First-principles data

## BaS(100) [Fm-3m] grown on RuTe2(100) [Pa-3]
r2SCAN+rVV10 with HSE06 band edges results
valence-band offset (film minus the substrate): -0.0397 eV
conduction-band offset (film minus the substrate): 2.32 eV

## CdTe(110) [F-43m] covered by SrZrO3(001) [Pnma]
r2SCAN+rVV10 results
W_sep: 0.653 J/m^2
minimum distance across the interface d_min: 2.20 Å
interfacial dipole shift: -0.371 eV

## FeP2(101) [Pnnm] covered by CaS(100) [Fm-3m]
r2SCAN+rVV10 results
W_sep: 0.740 J/m^2
minimum distance across the interface d_min: 2.51 Å
interfacial dipole shift: -1.48 eV

## LiH(100) [Fm-3m] covered by KBr(100) [Fm-3m]
r2SCAN+rVV10 results
W_sep: 0.223 J/m^2
minimum distance across the interface d_min: 2.79 Å
interfacial dipole shift: -0.0163 eV

## LuPO4(100) [I41/amd] covered by CdSe(110) [F-43m]
r2SCAN+rVV10 results
W_sep: 0.719 J/m^2
minimum distance across the interface d_min: 2.34 Å
interfacial dipole shift: 0.0196 eV

## Zr2OsZn (space group Fm-3m, No. 225)
r2SCAN meta-GGA results
K0: 161 GPa

## Mo(100) [Im-3m] covered by Ir(100) [Fm-3m], coincidence cell 3
r2SCAN+rVV10 results
W_sep: 5.84 J/m^2
minimum distance across the interface d_min: 2.44 Å
work function difference (film minus the substrate): 1.65 eV

## La4Ti3O12(01-12) [R-3] covered by NiAl(111) [Pm-3m]
r2SCAN+rVV10 with HSE06 band edges results
remark: this method failed a lab check: a barrier's change between two metals on one substrate
Schottky barrier Φn: 0.475 eV
Schottky barrier Φp: 4.02 eV

## MgGeN2(010) [Pna21] grown on AlP(110) [F-43m]
r2SCAN+rVV10 with HSE06 band edges results
valence-band offset (film minus the substrate): -0.954 eV
conduction-band offset (film minus the substrate): 0.946 eV

## CaS(100) [Fm-3m] covered by AgCl(100) [Fm-3m]
r2SCAN+rVV10 results
W_sep: 1.19 J/m^2
minimum distance across the interface d_min: 2.55 Å
interfacial dipole shift: 1.02 eV

## CoNi (space group Pmma, No. 51), (011)-oriented surface
r2SCAN meta-GGA results
electron work function: 4.8 eV

## β-Al0.25In0.25Ga1.5O3/β-Al0.5In0.25Ga1.25O3 heterostructure, pseudomorphic on β-Al0.5In0.25Ga1.25O3(−201)
a dielectric-dependent hybrid + SOC results
remark: this method failed a lab check: barrier for holes
valence-band offset (first layer minus the second layer): -0.0467 eV